Simulation summary

## monoclinic HfO2 (P21/c), Br on O's site, on the O site with 3 Hf neighbours at a mean 2.08 Å, net spin 1 μB at charge 0 and 0 μB at charge -1
hybrid DFT (HSE06) results
remark: such values missed their lab check
energy released on relaxing charge state 0 from the equilibrium geometry of charge state -1 to its own: 0.68 eV
dimensionless Huang–Rhys coupling constant S for the defect relaxing in charge state 0 from its charge -1 geometry: 16
ħΩ (charge 0, 0/-1 configuration coordinate): 30 meV
energy released on relaxing charge state -1 from the equilibrium geometry of charge state 0 to its own: 0.54 eV
dimensionless Huang–Rhys coupling constant S for the defect relaxing in charge state -1 from its charge 0 geometry: 13
ħΩ (charge -1, 0/-1 configuration coordinate): 28 meV

## GaN (gallium mononitride), K replacing Ga, total spin moment of 1 μB in the -1 charge state and 0 μB in the -2 charge state
DFT (r2SCAN) results
remark: such values missed their lab check
energy released on relaxing charge state -1 from the equilibrium geometry of charge state -2 to its own: 0.33 eV
dimensionless Huang–Rhys coupling constant S for the defect relaxing in charge state -1 from its charge -2 geometry: 9.2
ħΩ (charge -1, -1/-2 configuration coordinate): 24 meV
energy released on relaxing charge state -2 from the equilibrium geometry of charge state -1 to its own: 0.57 eV
dimensionless Huang–Rhys coupling constant S for the defect relaxing in charge state -2 from its charge -1 geometry: 16
ħΩ (charge -2, -1/-2 configuration coordinate): 29 meV

## beta-trisilicon tetranitride (P6_3/m, no. 176), Au replacing Si, total spin moment of 1 μB in the 0 charge state and 0 μB in the -1 charge state
HISS results
remark: the spin is unsure; such values missed their lab check
energy released on relaxing charge state 0 from the equilibrium geometry of charge state -1 to its own: 0.63 eV
dimensionless Huang–Rhys coupling constant S for the defect relaxing in charge state 0 from its charge -1 geometry: 15
ħΩ (charge 0, 0/-1 configuration coordinate): 31 meV
energy released on relaxing charge state -1 from the equilibrium geometry of charge state 0 to its own: 0.69 eV
dimensionless Huang–Rhys coupling constant S for the defect relaxing in charge state -1 from its charge 0 geometry: 16
ħΩ (charge -1, 0/-1 configuration coordinate): 34 meV

## low quartz (silicon(IV) oxide), complex formed by Sn replacing Si and a missing O atom, total spin moment of 0 μB in the +2 charge state and 1 μB in the +1 charge state
DFT (r2SCAN) results
remark: it has rearranged away from the named sites; one charge is never the lowest (negative U); an unsure charge correction; such values missed their lab check
energy released on relaxing charge state +2 from the equilibrium geometry of charge state +1 to its own: 1.76 eV
energy released on relaxing charge state +1 from the equilibrium geometry of charge state +2 to its own: 2.94 eV

## Si (elemental silicon), Pt substitutional, total spin moment of 0 μB in the +2 charge state and 1 μB in the +1 charge state
HISS results
remark: such values missed their lab check
energy released on relaxing charge state +2 from the equilibrium geometry of charge state +1 to its own: 0.15 eV
dimensionless Huang–Rhys coupling constant S for the defect relaxing in charge state +2 from its charge +1 geometry: 9.2
ħΩ (charge +2, +2/+1 configuration coordinate): 16 meV
energy released on relaxing charge state +1 from the equilibrium geometry of charge state +2 to its own: 0.16 eV
dimensionless Huang–Rhys coupling constant S for the defect relaxing in charge state +1 from its charge +2 geometry: 9.5
ħΩ (charge +1, +2/+1 configuration coordinate): 16 meV